According to one-shot HSE06 on r2SCAN+rVV10 orbitals and geometries, a free-standing β-Ga$_{2}$O$_{3}$ (001) slab (C2/m phase) with 6 cation layers (indexed on a 12.2 × 3.0 × 5.8 Å cell, 2×1 cell, with 2 × (O replaced by NH) on each face per 37 Å² cell) (remark: not checked against measurements) has a surface energy σ (mean of both faces, relative to the crystal and free NH3 and H2O at 0 K) of 1.50 J/m2, an energy relative to the bulk β (C2/m) phase and free NH3 and H2O at 0 K of 291.2 meV per cation and a surface functionalization energy per O replaced by NH (from the bare film, reactant NH$_{3}$, byproduct H$_{2}$O, negative if downhill) of 0.065 eV.
According to r2SCAN+rVV10, a Pca2_1 Hf$_{0.5}$Zr$_{0.5}$O$_{2}$ (111) slab in vacuum (10 cation layers) (polar axis c, Hf and Zr in alternate planes, with 4 H2O taken up on each face and 1 × (H⁺ taken off on the positive face and H⁺ added on the negative face) per 45 Å² cell) (remark: not checked against measurements) has a surface energy σ (mean of both faces, relative to the crystal and free H2O at 0 K) of -0.30 J/m2, a relative energy (references: bulk monoclinic P21/c and free H$_{2}$O, 0 K) of -4.3 meV per cation, a parent bulk phase energy with the monoclinic (P21/c) bulk set to zero of 38.7 meV per cation and a cumulative H$_{2}$O adsorption energy per cell on the initially bare film (negative if energetically favoured) of -12.023 eV.